Calculated properties

| formula | space group | system | method | remark | smallest-magnitude principal value of the ²⁹Si hyperfine tensor [MHz] | intermediate-magnitude principal value of the ²⁹Si hyperfine tensor [MHz] | silicon-29 hyperfine interaction along the principal axis of strongest coupling [MHz] |
|---|---|---|---|---|---|---|---|
| diamond cubic Si | Fd-3m | vacancy of Si next to interstitial H, charge -1, spin 1, about C3v symmetry, nucleus: Si with 4 Si at 2.36 Å, 3.95 Å from the atom with the most spin, mean of 3 alike | DFT-HSE06 | the ground state is unsure; the isotropic part lacks core polarization | -7.93 | -8.16 | -12.6 |